Simulation summary

[DFT-LDA] B2SbAs [Cm], Cm order with 50% unlike pairs (remark: doubtful: it includes the strain energy of another functional's geometry): E_rel (reference: Cm ordering, 44% unlike pairs) = -5.522 meV per atom
[r²SCAN] monoclinic ordered InSe1.25S0.75 [Cm], Cm order with 40% unlike pairs (remark: doubtful: it includes the strain energy of another functional's geometry): E_rel (reference: Cm ordering, 44% unlike pairs) = -4.636 meV per atom
[PET-OMat-S (machine-learned potential)] monoclinic ordered ZnS0.5Se0.5 [Cm], Cm order with 61% unlike pairs: E_rel (reference: Cm ordering, 44% unlike pairs) = -3.035 meV per atom
[GGA-PBEsol] monoclinic Ga2AlN3 [Cm], Cm order with 39% unlike pairs: E_rel (reference: Cm ordering, 44% unlike pairs) = -0.830 meV per atom